compound & symmetry & system & functional & remark & surface energy [J/m2] \\
\hline
Ca$_5$PtSi$_2$(211) surface & I4/mcm, tetragonal & - & DFT-PBEsol & - & 0.73 \\
BeCN2 & I-42d & (110) surface & r2SCAN+rVV10 & - & 0.47 \\
Mn$_4$PtAl$_2$B$_4$O$_{12}$(110) surface & I$\bar{4}$2m, tetragonal & - & r2SCAN+U & may be polar & 1.16 \\
Cs$_4$Sb$_2$I$_3$Cl$_9$(110) surface & P4mm, tetragonal & - & DFT-r2SCAN & - & 0.17 \\
BaAgAs(10$\bar{1}$2) surface & P6$_3$/mmc, hexagonal & - & r2SCAN+rVV10 & - & 0.80 \\
CoZn & P4/mmm & (100) surface & DFT-r2SCAN & - & 1.71 \\
Sr3Sc2O6 & R-3c & (12-32) surface & DFT-r2SCAN & - & 1.19 \\
MgAlNbWN$_4$(011) surface & Pmma, orthorhombic & - & DFT-r2SCAN & - & 2.59 \\
Cd3NiCr8S16 & Cc & (11-3) surface & DFT-r2SCAN & may be polar & 0.84 \\
ScAlCO(21$\bar{3}$0) surface & P6$_3$mc, hexagonal & - & DFT-r2SCAN & - & 1.98 \\
vanadia (V$_2$O$_5$) & Pnma, orthorhombic & (001) surface & DFT-r2SCAN & - & 0.09 \\
NaLiInGe(0001) surface & P$\bar{3}$m1, trigonal & - & DFT-r2SCAN & - & 0.21 \\
niobium monophosphide (NbP) & I4$_1$md, tetragonal & (001) surface & DFT-r2SCAN & - & 2.40 \\
Mn$_3$C$_6$N$_8$S$_3$(0001) surface & P$\bar{6}$, hexagonal & - & r2SCAN+rVV10 & - & 0.03 \\
V$_4$CP$_2$(21$\bar{3}$1) surface & P$\bar{6}$2m, hexagonal & - & DFT-r2SCAN & - & 2.12 \\
Na$_2$ZnSn(110) surface & Cmcm, orthorhombic & - & DFT-r2SCAN & - & 0.37 \\